DFT results

* non-crystalline In-Ga oxide of metal composition In:Ga = 1:2, O atom (neighbours Ga at 1.80 Å (which has 4 O), Ga at 1.92 Å (4 O), In at 2.22 Å (6 O); 3.12 Å from the defect) at an O vacancy (charge 0; the missing O was bonded to 3 Ga; nearest metals Ga at 1.5 Å, Ga at 1.6 Å, Ga at 2.6 Å, In at 3.1 Å and Ga at 3.4 Å): LAK on r2SCAN geometries (remark: such values missed their lab check; a learned potential made the glass) quadrupole coupling C_Q of ¹⁷O -4.19 MHz, field-gradient asymmetry η 0.71
* amorphous In-Ga-Zn-O (In:Ga:Zn = 5:1:3), O atom (bonded to 2 In, 1 Ga and 1 Zn; 3.53 Å from the defect) at interstitial H (charge +1; as a hydroxyl; nearest metals In at 2.5 Å, Ga at 2.5 Å, Zn at 2.9 Å, In at 2.9 Å and In at 3.1 Å): LAK on r2SCAN geometries (remark: such values missed their lab check; a learned potential made the glass; includes a lasting rearrangement of the glass) quadrupole coupling C_Q of ¹⁷O -2.87 MHz
* amorphous In-Ga-Zn oxide (In:Ga:Zn = 5:1:6), O atom (bonded to 4 In; 3.17 Å from the defect) at an O vacancy (charge 0; the missing O was bonded to 2 In and 2 Zn; nearest metals In at 1.7 Å, Zn at 1.7 Å, In at 2.4 Å, Zn at 2.7 Å and Zn at 3.1 Å): r2SCAN meta-GGA (remark: such values missed their lab check; a learned potential made the glass) quadrupole coupling C_Q of ¹⁷O -3.44 MHz, field-gradient asymmetry η 0.65
* amorphous In-Ga-Zn-O (In:Ga:Zn = 1:4:1), O atom (bonded to 1 In, 1 Ga and 1 Zn; 2.64 Å from the defect) at interstitial H (charge -1; as H on metal; nearest metals Ga at 1.6 Å, Ga at 1.8 Å, Zn at 2.8 Å, Ga at 3.1 Å and In at 3.2 Å): r2SCAN meta-GGA (remark: such values missed their lab check; a learned potential made the glass; usually not the lowest form at this charge; the sign means little, as η is near 1) quadrupole coupling C_Q of ¹⁷O 5.14 MHz, field-gradient asymmetry η 0.90
* amorphous Ga-Zn oxide (Ga:Zn = 2:1), O atom (bonded to 1 Ga and 3 Zn; to 1 Ga and 2 Zn without the defect; 3.97 Å from the defect) at interstitial H (charge +1; as a hydroxyl; nearest metals Ga at 2.3 Å, Ga at 2.6 Å, Ga at 2.7 Å, Ga at 3.1 Å and Ga at 3.3 Å): HSE06 on r2SCAN geometries (remark: such values missed their lab check; a learned potential made the glass; includes a lasting rearrangement of the glass; the sign means little, as η is near 1) quadrupole coupling C_Q of ¹⁷O -3.48 MHz
* amorphous Ga-Zn oxide (Ga:Zn = 1:1), O atom (bonded to 2 Ga and 2 Zn; 2.62 Å from the defect) at interstitial H (charge -1; as a hydroxyl; nearest metals Zn at 2.4 Å, Ga at 2.4 Å, Zn at 2.4 Å, Zn at 2.6 Å and Ga at 3.2 Å): HSE06 on r2SCAN geometries (remark: such values missed their lab check; a learned potential made the glass; metals trap two of the electrons; includes a lasting rearrangement of the glass) quadrupole coupling C_Q of ¹⁷O -3.42 MHz
* amorphous In-Ga-Zn-O (In:Ga:Zn = 1:3:6), O atom (bonded to 2 In and 2 Zn; 3.24 Å from the defect) at an O vacancy (charge +2; the missing O was bonded to 3 In and 1 Zn; nearest metals Zn at 2.4 Å, In at 2.4 Å, In at 2.5 Å, In at 2.7 Å and In at 2.9 Å): HSE06 on r2SCAN geometries (remark: such values missed their lab check; a learned potential made the glass; includes a lasting rearrangement of the glass) quadrupole coupling C_Q of ¹⁷O 2.71 MHz
* non-crystalline In-Ga oxide of metal composition In:Ga = 1:5, O atom (bonded to 3 Ga; 2.61 Å from the defect) at an O vacancy with one H 2.8 Å away (charge -1; as H on metal; the missing O was bonded to 3 Ga; the metals nearest to the vacant site are Ga at 1.5 Å, Ga at 1.7 Å, Ga at 2.2 Å, Ga at 3.2 Å and Ga at 3.3 Å): r2SCAN meta-GGA (remark: such values missed their lab check; a learned potential made the glass; metals trap two of the electrons, and in HSE06 such forms are almost never as stable as charge +1) quadrupole coupling C_Q of ¹⁷O 6.30 MHz, field-gradient asymmetry η 0.21